Computed values

Task: estimate the MS2 result for Nb₂In (I4/mmm, tetragonal).
Answer: calculated band gap E_g 0.00 eV

Task: estimate the vdW-DF3-opt1 result for Rb₂KPdF₆ (I4/m, tetragonal).
Answer: calculated band gap E_g 0.00 eV

Q: What does LDA+U give for K₃VO₈ (I4̄2m, tetragonal)?
A: The calculated band gap E_g is 1.33 eV.

Q: What does DSH+SOC give for Ga4AlAs3N2 (C2)?
A: The calculated band gap E_g is 1.29 eV.